DFT results

InGaNAs (P3m1, no. 156), +3% uniaxial strain along [0001], other dimensions held
functional: PBEsol
density of states within about 0.2 eV of the Fermi level: 0.125 states/eV per atom
energy relative to the unstrained cell: 8.382 meV/atom
uniaxial stress, positive in tension: 4.987 GPa

Mg₃CdZn₂O₆ (Cm, no. 8), +2% biaxial strain in the (001) plane, other dimensions held
functional: PBE
energy relative to the unstrained cell: 7.327 meV/atom
mean in-plane stress, positive in tension: 4.613 GPa

rock-salt tin antimonide (Fm3̄m, no. 225), -1% uniaxial strain along [111]
functional: PBE
lattice constant a: 6.177 Å
density: 6.778 g/cm³
mean distance to the nearest neighbour: 3.088 Å
shortest distance from Sn to its first shell of neighbours: 3.088 Å
longest distance from Sn to its first shell of neighbours: 3.088 Å
experimental value: unstrained SnSb (B1, Fm-3m): density 6.94 g/cm³; unstrained SnSb (cubic B1, Fm-3m): a = 6.142 Å

PbCd4Se5 (I4/mmm), at 3 GPa
functional: optB88-vdW
volume: 23.9 Å³/atom

NaPdPSe4 (I4/mcm), -1.5% biaxial strain in the (100) plane
functional: PET-OMAD-S (machine-learned potential)
volume: 25.3 Å³/atom

La₃Mn₃Sn₄ (Fdd2, no. 43)
functional: PBE
lattice constant a: 14.33 Å
lattice constant b: 14.34 Å
lattice constant c: 10.13 Å

GeSi₂O₆ (C222, no. 21), +0.5% uniaxial strain along [100]
functional: r2SCAN
mean electron mass: 0.53 m_e

ThCr2Si2-type BaRh2As2 (I4/mmm), +1% uniaxial strain along [100]
functional: PW91
theoretical band gap: 0.00 eV

Ga5P3As2 (R3m), -2.25% biaxial strain in the (0001) plane, other dimensions held
functional: LDA
theoretical smallest direct gap: 0.828 eV
experimental value: GaP0.6As0.4 (alloy, F-43m): smallest direct gap 2.16 eV (polycrystal, 1e+17 carriers per cm³, 300 K, electroreflectance)

Be2AlN2Cl (P-6m2)
functional: PBE
remark: doubtful
hole mass (harmonic mean over directions): 0.735 m_e

Na₂LiTe₃ (Cmcm, no. 63)
functional: PBE
remark: doubtful: it includes the strain energy of another functional's geometry
energy of formation: -0.70 eV/atom

LaLuY₂O₆ (P3m1, no. 156), -1.5% biaxial strain in the (0001) plane
functional: rev-vdW-DF2
theoretical smallest direct gap: 4.146 eV